First-principles data

Co6ZrHfB (P4mm, #99) (-2.4% biaxial strain in the (100) plane) was studied in PET-OMat-S (machine-learned potential), where its strain energy Es equals 16.95 meV per atom and its average of the two in-plane principal stresses (tension taken as positive) equals -9.813 GPa.
Within PBEsol, SrTiO3 (Imma) (-1% uniaxial strain along [100]) is found to have a strain energy Es of 1.167 meV per atom and a stress along the uniaxial loading direction (positive for tension) of -2.864 GPa.
orthorhombic tridymite (SiO2) (C2221, #20) (+1.5% uniaxial strain along [010]) was studied in non-SCC DFTB (tight binding), where its strain energy Es equals 0.763 meV per atom and its stress along the uniaxial loading direction (positive for tension) equals 1.220 GPa.
A sheet of Bi2Br3I3 (+4.8% uniaxial strain in its plane, at right angles to a shortest lattice vector, other dimensions held) was studied in PET-OMat-S (machine-learned potential), where its strain energy Es equals 4.756 meV per atom and its σ2D (uniaxial, tensile positive) equals 0.494 N/m.
hexagonal GaN (+1.2% biaxial strain in the (11-20) plane) was studied in Stillinger-Weber (force field), where its strain energy Es equals 3.963 meV per atom and its average of the two in-plane principal stresses (tension taken as positive) equals 4.591 GPa.
ordered In0.5Ga0.5N (P3m1, #156) (-2.4% uniaxial strain along [1-100]) was studied in GFN1-xTB (tight binding), where its strain energy Es equals 2.850 meV per atom and its stress along the uniaxial loading direction (positive for tension) equals -2.548 GPa.
Bi3SbTe6 (R3m, #160) (-1.5% biaxial strain in the (0001) plane, other dimensions held) was studied in r2SCAN+D3(BJ), where its strain energy Es equals 4.618 meV per atom and its average of the two in-plane principal stresses (tension taken as positive) equals -1.462 GPa.
Within SevenNet-0+D3(BJ) (machine-learned potential), ordered Ge0.5Si0.5C (P-4m2, #115) (-0.75% biaxial strain in the (001) plane) is found to have a strain energy Es of 1.109 meV per atom and an average of the two in-plane principal stresses (tension taken as positive) of -2.167 GPa.
Within PBEsol, a sheet of W2MoS5Se (+1% uniaxial strain along a shortest lattice vector) is found to have a strain energy Es of 1.173 meV per atom and a σ2D (uniaxial, tensile positive) of 1.348 N/m.
CdHgSeTe (P3m1) (-1.5% uniaxial strain along [0001]) was studied in PBEsol, where its strain energy Es equals 1.298 meV per atom and its stress along the uniaxial loading direction (positive for tension) equals -0.837 GPa.
Within r2SCAN, CoIrGeSi (P21, #4) (+1% uniaxial strain along [001]) is found to have a strain energy Es of 0.300 meV per atom and a stress along the uniaxial loading direction (positive for tension) of 0.729 GPa.
CsScMo2O8 (P-3m1) (+0.5% uniaxial strain along [1-100]) was studied in PBE, where its strain energy Es equals 0.091 meV per atom and its stress along the uniaxial loading direction (positive for tension) equals 0.307 GPa.
Cs4RhCuC4 (P-3m1) (+4.5% biaxial strain in the (11-20) plane) was studied in PET-OMat-S (machine-learned potential), where its strain energy Es equals 34.15 meV per atom and its average of the two in-plane principal stresses (tension taken as positive) equals 3.782 GPa.
VTaO5 (P21/m, #11) (+2.25% shear strain between [100] and [010]) was studied in PET-OMAD-S (machine-learned potential), where its strain energy Es equals 0.184 meV per atom and its shear component of the stress tensor equals 0.917 GPa.
Sn4SSe2Te (Pmm2) (+2% biaxial strain in the (001) plane) was studied in PET-MAD-S 1.6 (machine-learned potential), where its strain energy Es equals 5.292 meV per atom and its average of the two in-plane principal stresses (tension taken as positive) equals 1.431 GPa.
In2GeSiO7 (Cm, #8) (-1% biaxial strain in the (001) plane) was studied in PBEsol, where its strain energy Es equals 1.413 meV per atom and its average of the two in-plane principal stresses (tension taken as positive) equals -1.538 GPa.